Simulation summary

When a Ga atom (bonded to 4 O; 2.89 Å from the defect) at an O vacancy (charge +2; the missing O was bonded to 2 Ga and 2 Zn; nearest metals Zn at 2.1 Å, Ga at 2.3 Å, Ga at 2.4 Å, Zn at 2.4 Å and Ga at 2.9 Å) in amorphous InGaZnO4 with a low mass density of 5.53 g cm⁻³ is calculated with r2SCAN (remark: not checked against measurements; a learned potential made the glass; without the cell's charged background, about 0.2 eV higher per unit of positive charge; with the core hole its sign may differ), the initial-state Ga 1s binding-energy shift (relative to its element's mean in the defect-free film) is 0.61 eV and the initial-state Ga 1s binding-energy shift (relative to the same atom without the defect) is 0.30 eV.
When a Ga atom (bonded to 5 O; 2.96 Å from the defect) at interstitial H (charge -1; as H on metal; nearest metals Ga at 1.6 Å, Ga at 2.4 Å, Ga at 2.6 Å, Ga at 2.9 Å and Ga at 2.9 Å) in Ga2O3 in the amorphous phase is calculated with r2SCAN (remark: not checked against measurements; a learned potential made the glass; the structure isn't a minimum in HSE06; usually not the lowest form at this charge; without the cell's charged background, about 0.2 eV higher per unit of positive charge; with the core hole its sign may differ), the initial-state Ga 1s binding-energy shift (relative to its element's mean in the defect-free film) is -0.16 eV and the initial-state Ga 1s binding-energy shift (relative to the same atom without the defect) is -0.06 eV.